Calculated properties

gas-phase reaction InMe2(tBu) → InHMe2 + Me2C=CH2 | ωB97M-V//PBE0-D3(BJ) in PySCF (remark: not checked against measurements) | reaction enthalpy at 298 K: 68.0 kJ/mol
gas-phase reaction HfCl3(NiPr2) → HfCl3(NHiPr) + propene | r2SCAN-D4//PBE0-D3(BJ) (remark: not checked against measurements) | reaction enthalpy at 298 K: 76.2 kJ/mol
the gas-phase reaction CH3CH2SH + Si(OCH3)(OSiH3)3 → Si(OH)(OSiH3)3 + CH3CH2SCH3, second reactant: a molecular model of a methoxy group; surface modeled: silica | PW6B95-D3(BJ)//ωB97X-D3(BJ) (remark: not checked against measurements) | reaction enthalpy at 298 K: -42.2 kJ/mol
gas-phase oxidative addition Rh(C2H4)Cp + SiH2Cl2 → RhH(SiHCl2)(C2H4)Cp | ωB97M-V//ωB97X-D3(BJ) (remark: this method missed its lab check on transition metals' reaction enthalpies) | reaction enthalpy at 298 K: -199.1 kJ/mol | Gibbs energy of reaction at 100 °C and 1 bar: -132.0 kJ/mol | Gibbs energy of reaction at 200 °C and 1 bar: -113.4 kJ/mol | Gibbs energy of reaction at 300 °C and 1 bar: -94.8 kJ/mol | Gibbs energy of reaction at 400 °C and 1 bar: -76.3 kJ/mol